| Compound | Space group | System | Functional | Remark | Result |
|---|---|---|---|---|---|
| LiMg2Pt | Fm-3m | neutral Mg vacancy, 32-atom cell | PBEsol | - | electronic DOS in a window of about ±0.4 eV centered on the Fermi energy 0.349 states/eV per atom |
| ordered Si$_{1.5}$Ge$_{0.5}$C | No. 4 | - | PBEsol | - | electronic DOS in a window of about ±0.4 eV centered on the Fermi energy 0.176 states/eV per atom |
| Sn$_{5}$Si$_{9}$ | No. 8 | In on the Sn site (InSn) (site 3 of 5), 1/15 substitution | r2SCAN | - | electronic DOS in a window of about ±0.4 eV centered on the Fermi energy 0.085 states/eV per atom |
| CoPt$_{2}$NiSi$_{4}$ | No. 6 | Ag on the Pt site (AgPt) (next to 2 Co, 2 Pt and 6 Si), with 25% silver and +0.5% equibiaxial strain parallel to (001) in the ordered crystal's frame | rev-vdW-DF2 | - | electronic DOS in a window of about ±0.4 eV centered on the Fermi energy 0.305 states/eV per atom |
| Mg14ZnAl | Amm2 | neutral O interstitial, 32-atom cell | PBEsol | - | electronic DOS in a window of about ±0.4 eV centered on the Fermi energy 0.385 states/eV per atom |
| Ge$_{6}$SiC | No. 156 | In on the Ge site (InGe) (site 3 of 6), 1/24 substitution | rev-vdW-DF2 | - | electronic DOS in a window of about ±0.4 eV centered on the Fermi energy 0.133 states/eV per atom |
| Si$_{7}$C | No. 38 | Al on the Si site (AlSi) (site 5 of 5), 1/28 substitution | LDA | - | electronic DOS in a window of about ±0.4 eV centered on the Fermi energy 0.135 states/eV per atom |
| SnSi$_{4}$CGe$_{4}$ | No. 8 | neutral Si-on-Ge antisite (SiGe) (site 2 of 4), 30-atom simulation cell | GFN1-xTB (tight binding) | - | electronic DOS in a window of about ±0.4 eV centered on the Fermi energy 0.100 states/eV per atom |
| CrB-type ZrNi | - | Mn on the Ni site (MnNi), x_Mn = 25% | TPSS | - | electronic DOS in a window of about ±0.4 eV centered on the Fermi energy 0.969 states/eV per atom |
| Ba$_{2}$FeNbO$_{6}$ | No. 123 | Sc on the Ba site (ScBa), 1/6 substitution | PBEsol | not the ground state | electronic DOS in a window of about ±0.4 eV centered on the Fermi energy 0.266 states/eV per atom; degree of spin polarisation around E$_{F}$ -47.56 %; total spin magnetic moment of the cell 11.53 Bohr magnetons; maximum site-projected spin moment 3.256 Bohr magnetons |
| IrSn2 | Fm-3m | - | revPBE | - | electronic DOS in a window of about ±0.4 eV centered on the Fermi energy 0.445 states/eV per atom |
| ordered Sn$_{0.125}$Si$_{0.375}$Ge$_{0.5}$ | No. 160 | - | revTPSS | doubtful | electronic DOS in a window of about ±0.4 eV centered on the Fermi energy 0.085 states/eV per atom |
| Hf2Ti5IrSi8 | Pm | neutral Ti vacancy (site 4 of 5), 32-atom cell | PBE | - | electronic DOS in a window of about ±0.4 eV centered on the Fermi energy 0.445 states/eV per atom |
| CaIn$_{2}$ | No. 194 | biaxially strained by -2.4% in the (0001) plane | r²SCAN+D3(BJ) | - | electronic DOS in a window of about ±0.4 eV centered on the Fermi energy 0.144 states/eV per atom |
| NiCuAl | No. 156 | neutral N interstitial (N$_\text{i}$), 27-atom simulation cell | r2SCAN | - | electronic DOS in a window of about ±0.4 eV centered on the Fermi energy 0.543 states/eV per atom |
| tetragonal WSi$_{2}$ | - | - | rSCAN | - | electronic DOS in a window of about ±0.4 eV centered on the Fermi energy 0.103 states/eV per atom |
| Fe2Co3Ni3 | P4mm | Zn substituting for Ni (next to 4 Co, 4 Fe and 4 Ni), 16.7% Zn | PBEsol | - | electronic DOS in a window of about ±0.4 eV centered on the Fermi energy 0.912 states/eV per atom; degree of spin polarisation around E$_{F}$ -44.24 %; total spin magnetic moment of the cell 22.59 Bohr magnetons; maximum site-projected spin moment 2.646 Bohr magnetons |
| Ti$_{8}$C$_{5}$ | No. 166 | P on the C site (PC) (site 3 of 3), x_P = 20% | PBE | - | electronic DOS in a window of about ±0.4 eV centered on the Fermi energy 0.513 states/eV per atom |
| RhCu3Al8 | C2 | - | LDA | - | electronic DOS in a window of about ±0.4 eV centered on the Fermi energy 0.374 states/eV per atom |
| FePd$_{4}$ | No. 166 | - | PBE | - | electronic DOS in a window of about ±0.4 eV centered on the Fermi energy 1.149 states/eV per atom; degree of spin polarisation around E$_{F}$ -24.67 %; maximum site-projected spin moment 3.085 Bohr magnetons |
| ordered Hf$_{0.25}$Zr$_{0.75}$Si | No. 6 | - | LDA | - | electronic DOS in a window of about ±0.4 eV centered on the Fermi energy 0.294 states/eV per atom |
| Ti2GaAl | Cmmm | neutral Ga-on-Al antisite, 32-atom cell | PBE | - | electronic DOS in a window of about ±0.4 eV centered on the Fermi energy 0.817 states/eV per atom |
| AuBe | P213 | In substituting for Au, 12.5% In | PBEsol | - | electronic DOS in a window of about ±0.4 eV centered on the Fermi energy 0.184 states/eV per atom |
| ZrGa$_{3}$ | No. 139 | - | LAK | - | electronic DOS in a window of about ±0.4 eV centered on the Fermi energy 0.278 states/eV per atom |